First-principles data

[HSEsol] (110) orthorhombic ordered Ga₀.₅Al₀.₅Sb surface [Pca2₁, No. 29], 10.6 Å film: electron affinity = 4.1 eV